Simulation summary

| formula | symmetry | case | theory | density of states within about 0.4 eV of the Fermi level [states/eV per atom] |
|---|---|---|---|---|
| BaZn2AlSn | I4mm | Ga substituting for Al, 1 in 5 | DFT (r2SCAN) | 0.323 |
| PtSeTe | P3m1 | neutral vacancy on the Te sublattice (site 4 of 4), supercell of 36 atoms | WC | 0.369 |
| Ca2Pd3AuGa4 | C222 | Ga-site Zn (site 2 of 3), site fraction 1/12 | HSE12s | 0.404 |
| Hf2Pd | Fd-3m | neutral vacancy on the Pd sublattice, supercell of 24 atoms | DFT (LDA) | 1.173 |
| LaAu4Ga3 | P4/mmm | neutral Au interstitial, supercell of 32 atoms | r²SCAN+SOC | 0.379 |
| IrPd3 | I4/mmm | neutral vacancy on the Pd sublattice (site 1 of 2), supercell of 32 atoms | DFT-PBEsol | 1.471 |
| Sr4PtAg | P4/mmm | - | hybrid DFT (HSE06) | 0.504 |
| Sr2Pt4PdGa3 | P-4m2 | neutral vacancy on the Pt sublattice (site 1 of 3), supercell of 30 atoms | HSEsol | 0.369 |